Ir2HfSi (Cmcm)
functional: DFT-r2SCAN
remark: the crystal is unstable
reaction exothermicity with solid nickel: 0.45 eV per Ni atom